Simulation summary

Task: estimate the ωB97X-D3(BJ) result for the vapor-phase ligand metathesis of ScHCl2 with AlH3 giving ScH2Cl and AlH2Cl.
Answer: 298 K reaction entropy at 1 bar 11.1 J/(mol K) and vibrational zero-point term in Δ_rH -1.4 kJ mol⁻¹

Q: What does ωB97X-D3(BJ) give for the gas-phase ligand exchange MoO2(acac)2 + BCl3 → MoO2(acac)Cl + BCl2OC(CH3)(CHC(CH3)(O)) (acac: acetylacetonate)?
A: The 298 K reaction entropy at 1 bar is 16.4 J/(mol K) and the vibrational zero-point term in Δ_rH is 4.1 kJ mol⁻¹.

Task: estimate the ωB97X-D3(BJ) result for the vapor-phase ligand metathesis of B(CH3)3 with Zn(C2H5)2 giving B(CH2CH3)(CH3)2 and Zn(C2H5)(CH3).
Answer: 298 K reaction entropy at 1 bar 8.0 J/(mol K)

Task: estimate the PBE0-D3(BJ) result for the gas-phase reaction [B(SiH3)3]2 → 2 B(SiH3)3 (remark: not checked against measurements).
Answer: entropy of reaction, ΔS_rxn (T = 298 K, P = 1 bar) 211 J/(mol K)

Task: estimate the ωB97X-D3(BJ) result for the gas-phase reaction MoO2(acac)2 + cyclo[NHSiH2NHSiH2] → MoO2(NHSiH2NHSiH2OC(CH3)(CHC(O)(CH3)))(acac) (second reactant: a molecular model of a silazane ring of two Si; surface modeled: silicon nitride; acac: acetylacetonate) (remark: a structure keeps a stray imaginary mode).
Answer: 298 K reaction entropy at 1 bar -186.6 J/(mol K) and vibrational zero-point term in Δ_rH 8.4 kJ mol⁻¹

Q: What does ωB97X-D3(BJ) give for the gas-phase reaction Mo(MeCp)(CO)(NO) + Si(NH2)(OSiH3)3 → MoH(NHSi(OSiH3)3)(MeCp)(CO)(NO) (second reactant: a molecular model of an amino group on oxide; surface modeled: silicon oxynitride) (remark: the path may end in a higher isomer of the product)?
A: The 298 K reaction entropy at 1 bar is -223.5 J/(mol K) and the vibrational zero-point term in Δ_rH is -0.7 kJ mol⁻¹.

Task: estimate the ωB97X-D3(BJ) result for the gas-phase oxidative addition of HI to Pt(CH3)2(CO)2 to form PtH(CH3)2I(CO)2 (remark: the path may end in a higher isomer of the product).
Answer: 298 K reaction entropy at 1 bar -149.0 J/(mol K) and vibrational zero-point term in Δ_rH 14.7 kJ mol⁻¹

Q: What does ωB97X-D3(BJ) give for gas-phase abstraction from AlH(CH3)2 by atomic fluorine to form Al(CH3)2 and HF?
A: The 298 K reaction entropy at 1 bar is 9.0 J/(mol K) and the vibrational zero-point term in Δ_rH is 5.3 kJ mol⁻¹.